The point defect Si_Hf in baddeleyite-type HfO2 (spin state with total moment 1 μB for defect charge -1 and 0 μB for defect charge -2) was studied in HISS (remark: such values missed their lab check), where its Franck–Condon relaxation energy in charge state -1 after a vertical transition from charge state -2 equals 1.37 eV, its SHR in charge state -1, from the geometry of charge state -2 equals 25, its effective phonon energy at charge -1, -1/-2 configuration coordinate equals 49 meV, its Franck–Condon relaxation energy in charge state -2 after a vertical transition from charge state -1 equals 1.19 eV, its SHR in charge state -2, from the geometry of charge state -1 equals 24 and its effective phonon energy at charge -2, -1/-2 configuration coordinate equals 45 meV.